DFT results

PBEsol gives trigonal AsCd₆S₂Se₅Zn₂ (space group P3m1, trigonal) (two solute atoms far from each other) (remark: doubtful) a net spin magnetisation per cell of 0.179 μB, a highest spin moment of any atom of 0.027 μB and an E(pair) − E(isolated defects) of 0.033 eV.
r2SCAN+D3(BJ)-ATM+SOC predicts that a (11-20)-oriented rhombohedral strontium titanium trioxide surface (space group R-3, rhombohedral) (10.7 Å thick film) (remark: doubtful: it includes the strain energy of another functional's geometry) has a surface formation energy of 0.80 J m-2.
PBEsol gives rhombohedral C₃Si₄Sn (space group R3m, rhombohedral) an atomic volume of 13.7 Å3/atom.
HSE03 predicts that a neutral Mg-on-Au antisite (site 3 of 3) in Sr2MgAu4Ge3 (space group P-4m2) (30-atom cell) has an average DOS within approximately ±0.4 eV of the Fermi level of 0.360 states/eV per atom.
r2SCAN+SOC gives neutral N in an interstitial position (Nᵢ) in tetragonal Al₃Cu₂Ir (space group P4/mmm, tetragonal) (24 atoms per supercell, pure elements as reference) a formation energy of 0.80 eV.
HSE06 gives a (100)-oriented orthorhombic GaPd₂Sr₂ surface (space group Fdd2, orthorhombic) (10.1 Å thick film) a calculated band gap of 0.00 eV.
r2SCAN gives a (11-20)-oriented trigonal CGe₃Si₂ surface (space group P3m1, trigonal) (3.7 Å thick film) a surface formation energy of 0.52 J m-2.
SCAN+rVV10 predicts that a (100)-oriented tetragonal FeMoNiRh surface (space group I-4m2, tetragonal) (9.1 Å thick film) (remark: doubtful) has an average DOS within approximately ±0.2 eV of the Fermi level of 0.834 states/eV per atom, a spin polarization near the Fermi level of -17.53 % and a highest spin moment of any atom of 3.135 μB.
HSE06 predicts that monoclinic Cd₃Mg₂S₈Zn₃ (space group Pm, monoclinic) has a calculated widest band gap in the vicinity of the Fermi level of 2.846 eV and a calculated gap between the highest occupied and lowest unoccupied levels of 2.846 eV.
HSE06 predicts that the (001) surface of KZrF5 (space group Immm) (9.1 Å film) has an EA of 2.76 eV.
r2SCAN gives Cr substituting for W (Cr(W)) in rhombohedral MoP₃TaW (space group R3, rhombohedral) (substituted fraction x = 1/4) a lattice parameter a of 5.635 Å, a c-axis length of 9.636 Å, an average distance from the dopant site to its 6 nearest neighbors of 2.418 Å and a relative change in volume per atom of -1.012 %.
r2SCAN+D3(BJ) gives triclinic In₄SSe₃ (space group P1, triclinic) an atomic volume of 26.1 Å3/atom.
optB88-vdW predicts that a neutral S vacancy (site 9 of 9) in a sheet of HfSn4S9Se (30-atom cell) has an EA of 5.43 eV.
r2SCAN predicts that orthorhombic Au₂I₄RbTl (space group I222, orthorhombic) has an atomic volume of 40.8 Å3/atom.
HSE06 predicts that a (10-10)-oriented trigonal MoTa₅ surface (space group P-3m1, trigonal) (12.0 Å thick film) has a calculated band gap of 0.00 eV.
PBEsol predicts that BaNbRhO6 (space group P312) has an E_form of -2.01 eV per atom.
HSE06 predicts that a (010)-oriented orthorhombic AlCaNi surface (space group Pbcm, orthorhombic) (7.5 Å thick film) has an electron work function of 2.91 eV.
HSE06 gives the (10-10) surface of Ti2Rh3Cu (space group P-3m1) (7.4 Å film) an average DOS within approximately ±0.2 eV of the Fermi level of 0.536 states/eV per atom.
HSE06 gives a neutral Zn vacancy (V(Zn)) in rhombohedral GaO₄ScZn (space group R3m, rhombohedral) (calculated in a cell of 28 atoms) a calculated widest band gap in the vicinity of the Fermi level of 2.593 eV, a calculated gap between the highest occupied and lowest unoccupied levels of 1.364 eV, a net spin magnetisation per cell of 2 μB and a highest spin moment of any atom of 0.541 μB.
r2SCAN gives a neutral B vacancy (V(B)) in rhombohedral B₂CaNbO₆ (space group R-3, rhombohedral) (calculated in a cell of 40 atoms) an average nearest-neighbor outward relaxation at the defect site of 0.333 Å and a max. displacement of host atoms of 0.357 Å.
PBEsol predicts that a (10-10)-oriented rhombohedral BiLa₂S surface (space group R-3m, rhombohedral) (7.6 Å thick film) has an average DOS within approximately ±0.2 eV of the Fermi level of 0.800 states/eV per atom.
MACE-MPA-0 (machine-learned potential) predicts that MnCo4Al5 (space group P4/mmm) has an atomic volume of 11.9 Å3/atom.
vdW-DF3-opt2 predicts that a (110)-oriented tetragonal N₄NbTiZr₂ surface (space group P4mm, tetragonal) (6.7 Å thick film) has a calculated band gap of 0.00 eV.
PET-MAD-S 1.6 (machine-learned potential) gives a (100)-oriented tetragonal Ge₂IrTi₂ surface (space group P4/mnc, tetragonal) (12.8 Å thick film) a surface formation energy of 1.67 J m-2.
optPBE-vdW gives the (0001) surface of MnAu3 (space group P63/mmc) (9.4 Å film) (remark: not the ground state) a total magnetic moment per atom of 1.09 μB per atom.
LDA gives FeB4 (space group Pnnm) an average DOS within approximately ±0.4 eV of the Fermi level of 0.362 states/eV per atom.
r2SCAN predicts that the (10-10) surface of MnIr3Al2 (space group P-3m1) (3.7 Å film) (remark: doubtful) has an electron work function of 4.71 eV.
HSE06 predicts that a (100)-cut slab of Hf₅In₂ (film thickness ~13 Å, {211}-oriented with respect to the parent cubic axes, Nb in place of the outermost Hf) has a calculated band gap of 0.00 eV.
HISS predicts that a (001)-cut slab of Ni₄Rh₃ (film thickness ~12 Å, {100}-oriented with respect to the parent cubic axes, Co in place of the outermost Rh) (remark: doubtful) has an electron work function of 3.62 eV.
r2SCAN gives the (100) surface of RhPd5 (space group Cmmm) (7.7 Å film) a surface formation energy of 1.85 J m-2.
PBEsol gives trigonal CdGa₂HfO₆ (space group P-3m1, trigonal) a Hill shear modulus of 56.82 GPa, an E_VRH of 154.0 GPa, an elastic stiffness constant C11 of 233.2 GPa, an elastic stiffness constant C12 of 124.6 GPa and an elastic stiffness constant C13 of 154.7 GPa.
HSE06 gives trigonal C₆Si₄TaTi (space group P3m1, trigonal) an average DOS within approximately ±0.4 eV of the Fermi level of 0.138 states/eV per atom.